Calculated properties

| crystal | space group | system | theory | remark | largest atomic shift in the host crystal [angstrom] |
|---|---|---|---|---|---|
| Pd3S8 | R-3 | neutral H_i, supercell size: 33 atoms | DFT (r2SCAN) | - | 0.140 |
| ZnSc3N | Imma | neutral V_Sc (13-fold site), supercell size: 30 atoms | DFT (r2SCAN) | - | 0.244 |
| double perovskite WMnCa2O6 | - | neutral O_i, supercell size: 40 atoms | DFT (r2SCAN) | not the ground state | 1.477 |
| PbPt5Si | P4/mmm | neutral Pb_i, supercell size: 28 atoms | DFT (r2SCAN) | - | 2.711 |
| NaUO4 | R-3m | neutral U vacancy, 24-atom cell | DFT (PBEsol) | - | 1.212 |
| Y2CaTe3 | P-3m1 | neutral Y_i, supercell size: 24 atoms | DFT (r2SCAN) | - | 2.563 |
| Ga5In2PAs6 | R3m | neutral O_i, supercell size: 42 atoms | DFT (r2SCAN) | - | 0.462 |
| RhIr | R-3m | neutral C_i, supercell size: 32 atoms | DFT (r2SCAN) | - | 0.100 |
| ordered AlP0.875As0.125 | Pm | neutral H_i, supercell size: 32 atoms | DFT (r2SCAN) | - | 0.083 |
| Cu2LuO4 | I41/a | neutral F_i, supercell size: 28 atoms | DFT (r2SCAN) | - | 1.043 |
| 2H-SnS2 | P-3m1 | neutral H interstitial, 27-atom cell | r2SCAN+D3(BJ) | - | 0.193 |
| Nb4Pt5Ge5 | P1 | neutral O interstitial, 28-atom cell | DFT (r2SCAN) | - | 1.762 |
| Zr3GeO8 | I-42m | neutral Li_i, supercell size: 24 atoms | DFT (r2SCAN) | - | 0.129 |
| SnCuAg2S4 | I-4 | neutral Sn_i, supercell size: 32 atoms | DFT (r2SCAN) | - | 1.245 |
| BiAg2SrF8 | P-1 | neutral Ag_i, supercell size: 36 atoms | DFT (r2SCAN) | - | 0.207 |
| Bi2WO6 | P42/mnm | neutral H interstitial, 36-atom cell | DFT (r2SCAN) | - | 0.388 |
| Al2YbGe2 | P-3m1 | neutral Al_i, supercell size: 30 atoms | DFT (r2SCAN) | - | 0.134 |
| AlY6Te2 | P-62m | neutral Y_i, supercell size: 27 atoms | DFT (r2SCAN) | - | 0.785 |
| hcp Ba | - | neutral He_i, supercell size: 36 atoms | DFT (r2SCAN) | - | 0.132 |
| Ba2GeNAs | P21/m | neutral H interstitial, 40-atom cell | DFT (r2SCAN) | - | 0.189 |
| Au4Pd4Ba3 | I-42m | neutral H_i, supercell size: 33 atoms | DFT (r2SCAN) | - | 0.191 |
| ordered CaMg1.5Zn0.5 | P63/mmc | neutral N_i, supercell size: 36 atoms | DFT (r2SCAN) | - | 0.133 |
| Al2Au4Sr3 | C2/m | neutral Au_i, supercell size: 27 atoms | DFT (r2SCAN) | - | 0.710 |
| ordered In0.875Al0.125As0.625Sb0.375 | Pm | neutral In_i, supercell size: 32 atoms | DFT (r2SCAN) | - | 0.195 |